Within DFT (r2SCAN), Ni_Pt (next to 2 Ga and 10 Pt) in Pt8Ga (space group I4/mmm) (site fraction 1/24) is found to have a density of states within about 0.4 eV of the Fermi energy of 0.863 states/eV per atom, a spin polarization around the Fermi energy of -8.26 % and a highest spin magnetic moment among all atomic sites of 1.120 μB.
Within hybrid DFT (HSE06), V_S^{0} (site 3 of 4) in a sheet of Hf2ZrS4Se2 (27 atoms per supercell) (remark: doubtful) is found to have a total magnetization of the cell of 2 μB.
O_i^{0} in PtNi2B (space group Cmcm) (pure-element reservoirs, 24-atom supercell) was studied in DFT (r2SCAN), where its formation energy equals 0.6 eV.
Within DFT (r2SCAN), V_Nb^{0} (next to 8 Nb) in Nb5W (space group Cmmm) (24 atoms per supercell) is found to have a density of states within about 0.4 eV of the Fermi energy of 1.136 states/eV per atom.
MgZrRuRh (space group P4mm) was studied in DFT (PBEsol), where its density of states within about 0.4 eV of the Fermi energy equals 0.491 states/eV per atom.
Within hybrid DFT (HSE06), V_P^{0} (site 1 of 2) in Y4P3Se (space group I4/mmm) (32 atoms per supercell) is found to have a density of states within about 0.4 eV of the Fermi energy of 0.220 states/eV per atom.
Within DFT (PBEsol), a neutral W vacancy (site 1 of 3) in W3Mo (space group I4/mmm) (32-atom cell, W-rich) is found to have a formation energy of 3.5 eV.
Within AK13, Ta_Ga in wurtzite gallium monophosphide (site fraction 1/18) is found to have a total magnetization of the cell of 1.999 μB and a highest spin magnetic moment among all atomic sites of 1.320 μB.
Within DFT (r2SCAN), ordered Sc2Co3In0.5Ga0.5 (space group P-3m1) (remark: doubtful: it relaxed to a cell whose proportions differ from the given one's by over 8%) is found to have a magnetization M of 0.6 μB/atom.
V_Pt^{0} in HfPtS4 (space group P-3m1) (24 atoms per supercell) was studied in B1WC, where its theoretical largest eigenvalue gap in the neighborhood of the Fermi level equals 1.192 eV and its theoretical energy gap between occupied and unoccupied states equals 1.192 eV.
Within DFT-LDA, CaMg6Cu6 (space group C2/m) is found to have a density of states within about 0.4 eV of the Fermi energy of 0.406 states/eV per atom.
Fe4PdNi7 (space group P-1) was studied in vdW-DF-cx, where its density of states within about 0.4 eV of the Fermi energy equals 1.017 states/eV per atom, its spin polarization around the Fermi energy equals -58.74 % and its highest spin magnetic moment among all atomic sites equals 2.758 μB.
W substituting for Nb (site 3 of 3) in 4H-NbSe2 (space group P-6m2) (1 in 12) was studied in rVV10, where its substitution energy equals 1.1 eV.
As_Se (site 5 of 5) in ZrSSe (space group P3m1) (site fraction 1/15) was studied in HSE06+D3(BJ) (remark: doubtful: it includes the strain energy of another functional's geometry), where its substitution energy equals 2.4 eV.
Within DFT (r2SCAN), Ta4IrCo (101) (space group P4/mcc) (5.9 Å thick film) is found to have a density of states within about 0.2 eV of the Fermi energy of 1.002 states/eV per atom.
Nb3Te2 (space group I4/mmm) was studied in r2SCAN+D3(BJ), where its lattice parameter along the a axis equals 3.490 Å and its c-axis lattice parameter equals 18.22 Å.
Within HISS+SOC, ordered In0.4Ga0.6P0.8As0.2 (010) (space group Cm) (8.0 Å thick film) is found to have a CBM depth below vacuum of 3.7 eV.
YNi2Zn4 (001) (space group P42/mnm) (4.0 Å thick film) was studied in DFT-LDA, where its density of states within about 0.2 eV of the Fermi energy equals 0.617 states/eV per atom.
Within optB88-vdW, Pt_Pd in PdAu2Zn5 (space group C2/m) (site fraction 1/4) is found to have a density of states within about 0.4 eV of the Fermi energy of 0.234 states/eV per atom.
Zr3Te2Se (space group R32) was studied in DFT-LDA (remark: doubtful: it includes the strain energy of another functional's geometry), where its mixing energy relative to ZrTe and ZrSe in the P-6m2 structure equals 43.75 meV per atom.
Within r2SCAN+SOC, Sn substituting for Sb in Al2AsSb (space group R-3m) (1 in 13) is found to have a density of states within about 0.4 eV of the Fermi energy of 0.313 states/eV per atom.
Within r2SCAN+SOC, Zr substituting for Ti (14-fold site) in Ti3MnRh2 (space group P4/mmm) (1 in 12) is found to have a density of states within about 0.4 eV of the Fermi energy of 0.692 states/eV per atom.
Within hybrid DFT (HSE06), the (110) surface of MnFe3PtPd (space group Pmm2) (8.5 Å film) is found to have a magnetization M of 2.4 μB/atom.
V_Co^{0} (next to 4 Al and 4 Hf) in HfCo3Al2 (space group P-3m1) (pure-element reservoirs, 36-atom supercell) was studied in DFT (r2SCAN) (remark: doubtful), where its formation energy equals 0.9 eV.